compound & symmetry & theory & result \\
\hline
TlBiCr2O8 & P-3 & DFT-r2SCAN & electron mass (in the ab plane) 1.4 m_e; electron mass (along c) 2.2 m_e \\
Sc3Zn2Ga & P-3m1 & DFT-r2SCAN & permittivity at 633 nm (ε1) 1.8; permittivity at 633 nm (ε2) 24 \\
VMoPt6 & C2/m & DFT-r2SCAN & states at Fermi level with spin-orbit coupling 0.63 per eV per atom \\
Hf2Zr13 & P-1 & DFT-r2SCAN & field gradient Vzz (Hf) -6.58 ×10²¹ V/m²; field gradient's asymmetry (Hf) 0.42; quadrupole coupling size (Hf) 536 MHz; highest NQR line (Hf) 113 MHz \\
YNi2Ga3 & P6/mmm & DFT-r2SCAN & colour CIELAB (L*) 75; colour CIELAB (a*) 1; colour CIELAB (b*) 5; colour CIELAB (C*) 5 \\
Co2ZnIn5 & P4_2/m & DFT-r2SCAN & mean Bader basin volume (Co) 14.5 Å³; mean Bader basin volume (Zn) 16.6 Å³; mean Bader basin volume (In) 22.2 Å³ \\
Ca2Mg2Cu & Ibam & DFT-r2SCAN & plasma frequency 4.03 eV; rms Fermi velocity 4.96 ×10⁵ m/s; resistivity times mean free path 16.6 ×10⁻¹⁶ Ω m²; lowest plasma frequency 3.48 eV; highest plasma frequency 4.64 eV; resistivity times mean free path along best axis 12.8 ×10⁻¹⁶ Ω m² \\
ZrNbB2 & Amm2 & DFT-r2SCAN & formation energy -0.78 eV/atom \\
Nb2Mn3Ni & R-3m & DFT-r2SCAN & field gradient Vzz (Nb) -2.24 ×10²¹ V/m²; field gradient's asymmetry (Nb) 0.35; quadrupole coupling size (Nb) 17.3 MHz; highest NQR line (Nb) 2.86 MHz; field gradient Vzz (Mn) -1.10 ×10²¹ V/m²; field gradient's asymmetry (Mn) 0.33 \\
LiPdF3 & Immm & DFT-r2SCAN & electron mass (along b) 1.2 m_e; electron mass (along c) 1.6 m_e; electron mass (along a) 9.9 m_e \\
MgAg2In & P6_3/mmc & DFT-r2SCAN & formation energy -0.13 eV/atom \\
RbPHSe3 & C2/m & r²SCAN + SOC & valence spin splitting 0.00 meV; valence spin splitting coefficient α 0.00 eV Å; conduction spin splitting 0.00 meV; conduction spin splitting coefficient α 0.00 eV Å \\
MnNi4Pt7 & P-1 & DFT-r2SCAN & magnetisation 0.70 T; spin polarisation at Fermi level -55 % \\
HfNiRu2B & P4/mmm & DFT-r2SCAN & unscreened plasma energy of free electrons 3.03 eV; least unscreened plasma energy over polarisations 1.87 eV; lowest plasmon 14.18 eV; sunlight absorbed by an opaque piece 49 %; daylight through a 10 nm film 18 %; width of hyperbolic range 0.03 eV \\
Pa2O4Te & R-3m & DFT-HSE06 & computed least direct gap 0.72 eV; computed band gap with spin-orbit coupling 0.06 eV; computed least direct gap with spin-orbit coupling 0.15 eV \\
Ta2NbMn9 & P1 & DFT-r2SCAN & site moments (Nb) -0.44 μB \\